| Compound | Symmetry | System | Method | Remark | Result |
|---|---|---|---|---|---|
| ordered Mg0.75Cd0.25Te | P-43m, No. 215 | antimony-on-magnesium substitution, an ordered alloy | r2SCAN+rVV10 with HSE06 band edges | spin-orbit coupling matters here, and is left out; the host's gap may be too narrow | (+/0) level relative to the valence band maximum 1.72 eV; (+/0) level's depth below the conduction band minimum 1.03 eV; (0/-) level relative to the valence band maximum 2.28 eV; (0/-) level's depth below the conduction band minimum 0.48 eV |
| hydroxylated hexagonal La2O3(0001) (10.0 OH/nm²) | - | surface O atom (bonded to H and 2 La, and to Al of the adsorbate; 0.2 Å above the adsorbate-free surface's top heavy atom) beside the adsorbed product of the step O-H* + AlMe3 → O-AlMe2* + CH4, coverage 0.83 per nm² | PBEsol ΔSCF on r2SCAN+rVV10 geometries | its lab check passed, but had no case like this; one of several forms of this termination; the surface is metastable, as it has a lower form; the product may have lower forms; a little less sure, as it converged slowly | O 1s BE (vs. E_vac of the adsorbate-free surface, one-point calibration to experiment) 535.41 eV |